Computed values

Crystal & Space group & Functional & E$_{form}$ [eV/atom] \\
\hline
NbIrTi$_{6}$O$_{16}$ & No. 12 & DFT-r2SCAN & -2.97 \\
LiSrPO4 & P63 & DFT-r2SCAN & -2.92 \\
Zr$_{4}$MgN$_{6}$ & No. 15 & DFT-r2SCAN & -1.69 \\
BeMg$_{7}$Si$_{16}$O$_{40}$ & No. 3 & DFT-r2SCAN & -3.00 \\